Computed values

crystal; space group; functional; result
Rh3Ta; P6_3/mmc; LAK; formation energy from the elements -0.57 eV per atom
ordered Sr0.5Ca0.5RuGe; P4mm; r2SCAN; average DOS within approximately ±0.4 eV of the Fermi level 0.393 states/eV per atom